First-principles data

Calculations on Ge substituting for P in Sr3Ca3As4P2 in P-62m (1 in 6) with r²SCAN (remark: doubtful) yield a net spin moment of the cell of 0.500 μB and a largest spin moment on one atom of 0.101 μB.
Calculations on the Hg_Ga defect (site 1 of 3) in monoclinic GaTe in C2/m, #12 (1 in every 18 substituted) with mTASK (remark: doubtful) yield a net spin moment of the cell of 0.355 μB and a largest spin moment on one atom of 0.041 μB.
Calculations on the Cr_Li× defect (site 2 of 2) in Li₅CrCl₈ in Cmmm, #65 (28-atom supercell) with optB88-vdW+U yield a net spin moment of the cell of 11 μB and a largest spin moment on one atom of 3.827 μB.
Calculations on C substituting for O (next to 3 Al) in MgAl2O4 in Cmcm (6.25% C) with PBEsol yield a net spin moment of the cell of 2 μB.